Calculated properties

Compound, Space group, Functional, Result, measured
CoAgCu, P3m1, MACE-MPA-0 (machine-learned potential), Voigt–Reuss–Hill shear modulus 43.53 GPa; Young's modulus (Voigt–Reuss–Hill average) 116.8 GPa; elastic stiffness c11 218.3 GPa; elastic stiffness c12 113.5 GPa; elastic stiffness c13 63.43 GPa; elastic stiffness c33 198.6 GPa, -
zinc-blende ZrC, F-43m, r2SCAN meta-GGA, Voigt–Reuss–Hill shear modulus 41.17 GPa; Young's modulus (Voigt–Reuss–Hill average) 113.3 GPa; E − E_rocksalt 606.7 meV/atom, "ZrC (Fm-3m): shear modulus 162 GPa (298 K); ZrC (cubic, Fm-3m): Young's modulus 382 GPa (293 K)"